First-principles data

Crystal; Symmetry; Functional; Shear modulus (Hill average) [GPa]; Young's modulus (Hill average) [GPa]; Elastic constant C11 [GPa]; Elastic constant C12 [GPa]; Elastic constant C13 [GPa]; Elastic constant C33 [GPa]
trigonal InAuAgSn intermetallic; P3m1, #156; PET-MAD-S 1.6 (machine-learned potential); 11.10; 31.52; 74.23; 68.68; 47.09; 119.8